Simulation summary

* wurtzite gallium nitride, Fe-S pair (Fe_Ga–S_N), charge +1, C3v symmetry: r²SCAN average S–Ga bond length over 3 bonds to the defect S 2.252 angstrom, net integrated spin magnetization 5 μ_B